First-principles data

| Crystal | Space group | Method | Calculated Eg [eV] |
|---|---|---|---|
| NdHI2 | P63/mmc, #194 | r2SCAN+D3(BJ) | 1.1 |